The (001) surface of Zr2O (space group P42/mnm) (4.9 Å film) was studied in HSE12s, where its computed bandgap energy equals 0.00 eV. A neutral aluminum vacancy (VAl) (14-fold site) in Al3NiRh2 (space group P4/mmm, #123) (cell size N_atoms = 24) was studied in DFT-LDA, where its density of states N(E) averaged over approximately EF ± 0.4 eV equals 0.330 states/eV per atom. A (010) slab of Au3In4Sb2 (space group Immm, #71) (4.7 Å thick film) was studied in r2SCAN meta-GGA (remark: doubtful), where its density of states N(E) averaged over approximately EF ± 0.2 eV equals 0.325 states/eV per atom. Au3Cu4 (space group Fmmm, #69) was studied in SCAN+rVV10, where its density of states N(E) averaged over approximately EF ± 0.4 eV equals 0.275 states/eV per atom.